Task: estimate the r²SCAN+rVV10 result for a single copper adatom on Mo(110) whose surface layer is a quarter Au (remark: this method missed its lab check on metal adatoms; the added element's arrangement is assumed).
Answer: adsorption energy relative to the free atom (negative = bound) -3.739 eV

Task: estimate the ωB97M(2)//PBE0-D3(BJ) result for the gas-phase reaction GaH3(CO) → GaH3 + CO (remark: this method missed its lab check).
Answer: bond strength as the dissociation enthalpy at T = 298 K 31.1 kJ/mol